## tetragonal Sc4SbTe3 (I4/mmm)
r2SCAN-L results
density of states within about 0.4 eV of the Fermi energy: 0.679 states/eV per atom

## orthorhombic Cu5PtSc6(010) slab (Cmmm), 20.5 Å film
PBEsol results
specific surface energy: 1.46 J/m2

## orthorhombic ordered Si0.5Ge0.1Sn0.4 (Imm2), neutral tin monovacancy (VSn) (site 3 of 4), 30-atom cell
HSE06 results
calculated ε(lowest unoccupied) − ε(highest occupied): 0.000 eV

## monoclinic TlCs2As(010) slab (P2_1/m), 7.5 Å film
r2SCAN results
EA: 1.70 eV

## tetragonal Pd3RuSc4 (P4/mmm), iridium substituting for ruthenium (IrRu), 1 in 4
r2SCAN results
substitution energy: -0.92 eV

## monoclinic Al4Ga2N3P3 (Cm), silicon substituting for gallium (SiGa) (4-fold site), 1 in 4
r2SCAN results
substitution energy: 0.77 eV

## tetragonal HgPbCdMgSe4 (I-4)
vdW-DF3-opt1 results
remark: doubtful: it includes the strain energy of another functional's geometry
ΔE_mix vs. I-42m MgCd2HgSe4 and I-42m MgPb2HgSe4: 3.342 meV per atom

## rhombohedral AlPt2Y(11-20) slab (R-3m), 4.3 Å film
MS-PBEl results
work function: 4.19 eV

## MgNi5, (010) film, about 11 Å thick
HSE06 results
density of states within about 0.2 eV of the Fermi energy: 0.185 states/eV per atom
spin polarization ratio near the Fermi energy: 5.72 %
max. atomic spin moment ms: 1.004 μB

## La2W3O12 (C2/c), Cd substituting for La, 1 in 4
HSE06 results
substitution energy: 9.67 eV

## Pb6SnSe4Te3 (Cm), neutral Te-on-Se antisite (site 2 of 4), 42-atom cell, from the pure elements
LDA results
remark: doubtful: it includes the strain energy of another functional's geometry
E_form: 0.31 eV

## tetragonal ordered Sc0.5In0.5N (P4mm), neutral indium monovacancy (VIn) (site 2 of 3), 48-atom cell, from the pure elements
vdW-DF2 results
remark: doubtful: it includes the strain energy of another functional's geometry
E_form: 2.54 eV

## Cu6MoO8 (Pm-3), neutral He interstitial, 30-atom cell
r2SCAN+D3(BJ)-ATM results
density of states within about 0.4 eV of the Fermi energy: 0.386 states/eV per atom
spin polarization ratio near the Fermi energy: 8.67 %
net spin magnetic moment per cell: 10.51 μB
max. atomic spin moment ms: 1.393 μB

## Cs2K2Mg4SbAs3 (I4mm)
PBEsol results
formation energy: -0.64 eV atom⁻¹

## orthorhombic Bi2NbCaO8(010) slab (Cmmm), 7.1 Å film
r2SCAN results
density of states within about 0.2 eV of the Fermi energy: 0.182 states/eV per atom

## tetragonal ordered Sr0.8Ca0.2S(100) slab (I4/mmm), 6.3 Å film
BLYP results
calculated Eg (direct): 1.226 eV

## Mg8SiSn3 (Pm-3m), (111) surface, 11.5 Å film
HISS results
EA: 2.79 eV

## monoclinic ZnSrF5 (C2/c), lanthanum substituting for strontium (LaSr), 1 in 4
PBEsol results
remark: doubtful: the average over energy may be far from the value at the Fermi level itself, and can even change the other way
density of states within about 0.4 eV of the Fermi energy: 0.617 states/eV per atom

## tetragonal SnInAu (P4_2/mmc)
PBEsol results
bulk modulus K: 74 GPa

## trigonal NbZrHf6N8 (P3m1)
OFR2 results
remark: doubtful: it includes the strain energy of another functional's geometry
formation energy: -1.88 eV atom⁻¹

## orthorhombic AlRu3NbTi(010) slab (Amm2), 4.3 Å film
r2SCAN results
specific surface energy: 2.55 J/m2

## NaCl-type gallium monophosphide
r2SCAN results
cell parameter a: 5.116 angstrom
density: 4.994 g/cm3
avg. NN distance rNN: 2.558 angstrom
minimum nearest-neighbour distance: 2.558 angstrom
measured: GaP (cubic, F-43m): density 4.138 g/cm³ (300 K)

## trigonal ordered Mg0.5Cd0.25Hg0.25Se(11-20) slab (P3m1), 8.6 Å film
PBEsol results
ionization potential (IP): 5.81 eV

## orthorhombic ordered Cd0.75Hg0.25Se0.5S0.5 (Amm2)
PBEsol results
calculated band-gap energy: 0.21 eV